DFT results

* CeSb (Fm-3m), (001) surface, 6.3 Å film: PBEsol+SOC WF 3.66 eV
* Bi2Ir (#12), (001)-oriented surface, 17.5 Å thin film: PBEsol WF 3.95 eV
* half-Heusler CaAuBi, (110) surface, slab thickness = 14.5 Å: LDA WF 3.37 eV
* TaPdNiTe<sub>3</sub>, neutral vacant Te site (Va<sub>Te</sub>) (next to 3 Pd and 1 Ta) in a sheet, calculated in a cell of 36 atoms: r²SCAN (remark: doubtful) WF 4.57 eV